Calculated properties

According to r²SCAN+SOC, delafossite PdCoO<sub>2</sub> ((0001)-plane biaxial strain: +2.4%) has a density of states within about 0.2 eV of the Fermi level of 0.130 states/eV per atom, an energy relative to the unstrained cell of 14.33 meV/atom and a mean in-plane stress, positive in tension of 8.952 GPa.
At the optB88-vdW level, tetragonal K<sub>2</sub>CdGeSe<sub>4</sub> (space group I-42m) shows a volume of 27.6 Å³/atom.
According to PBEsol, tetragonal Ti<sub>5</sub>MoCo<sub>4</sub> (space group P4/mmm) ((110)-plane biaxial strain: +0.75%) (remark: without LO-TO splitting) has a top optical phonon of 333 cm-1.
According to r²SCAN+D3(BJ), AuCN (space group R3m) has a volume of 18.2 Å³/atom.